Simulation summary

r2SCAN+rVV10 with HSE06 band edges gives P3121 Se(10-10) on C2/c BiVO4(110) a valence offset (film less substrate) of 1.05 eV and a conduction offset (film less substrate) of -0.518 eV.
r2SCAN+rVV10 gives a film of TiN(100) [Fm-3m] on SnF4(001) [I4/mmm] (remark: this method failed a lab check: work of separation) a work of separation of 1.29 J/m².